DFT results

crystal; case; method; remark; absolute electrostatic potential energy difference between the vacuum regions on either side of the slab [eV]
a free-standing (001) film of 6 cation layers cut from tetragonal (P42/nmc) Hf0.5Zr0.5O2; indexed on a 3.6 × 3.6 × 5.2 Å cell, Hf and Zr in alternate planes, with 1 NH3 taken up on each face per 26 Å² cell; HSE06 on r2SCAN+rVV10 geometries; "not checked against measurements; the film left that phase as it relaxed, and what it became depends on the search; sensitive to the arrangement of H"; 0.00